First-principles data

When a N vacancy defect in wurtzite GaN (charge 0, spin 1/2, about Cs symmetry, nucleus: Ga with 4 N at 1.94 to 1.95 Å, 3.2 Å from the atom with the most spin) is calculated with r2SCAN on HSE06 geometries (remark: the isotropic part lacks core polarization; in a test radical the isotropic part was over 25% off the all-electron value), the gallium-69 contact hyperfine constant is 74.5 MHz and the Ga-69 dipolar hyperfine constant A_dip (A∥ = A_iso + 2A_dip) is 4.52 MHz.